DFT results

1. aqueous [Ce(H2PO4)2(H2O)7]²⁺, tricapped trigonal prismatic, singlet, ligand bound by 2 phosphoryl O, protonated at phosphoryl O ×4; ligand, in any protonation state: phosphate: ωB97M-V/SMD//B3LYP-D4 with no outer waters Ce IAO atomic charge 1.43 e, IAO ligand charge q(H2PO4), mean per ligand -0.46 e, average net charge per water ligand from IAO population analysis 0.21 e, IAO charge on the most positive H 0.441 e